First-principles data

PET-OMat-S (machine-learned potential) gives Ca2RhPd3Ge4 [P-4m2] a B0 of 91 GPa.

PET-OMAD-S (machine-learned potential) predicts that BaGaGePbPt [Aem2] has a B0 of 66 GPa.

r²SCAN gives antiperovskite OSnSr₃ a B0 of 49 GPa.

PET-OMat-S (machine-learned potential) predicts that IrPt₁₂Rh₂ [I4/m] has a B0 of 239 GPa.

PET-MAD-S 1.6 (machine-learned potential) predicts that PdPtSi₂ [Pmc2₁] has a B0 of 160 GPa.

GGA-PBEsol predicts that Ir₂MgSn₂ [P3̄m1] has a B0 of 139 GPa.

vdW-DF2 predicts that zinc metasilicate [R3m] has a B0 of 168 GPa. Experiment gives ZnSiO3 (ilmenite) a bulk modulus of 216 GPa (K' assumed 4, static compression XRD).

PET-OMat-S (machine-learned potential) gives Rh₄Sn₃Sr₂Zn [P4̄m2] a B0 of 89 GPa.